With HSE06, we obtain for HfMoSn in I4/mmm (remark: doubtful: the cell is unstable against strain in DFT) a C11 of 90.99 GPa, a C12 of 155.0 GPa, a C13 of 106.6 GPa, a C33 of 280.0 GPa and a C44 of 32.28 GPa. With HSE06, we obtain for Al₂SrO₄ in No. 11 (remark: doubtful) an electron effective mass m* of 1.15 m₀. Calculations on AlIn₅P₄Sb₂ in No. 156 (uniaxial strain ε = +0.75% along [11̄00]) with GAM yield a lowest optical-branch frequency at the BZ center (negative for an imaginary mode) of 25.96 cm^-1. With PBEsol, we obtain for CaMg₃O₄ in No. 65 an E_f of -2.76 eV per atom.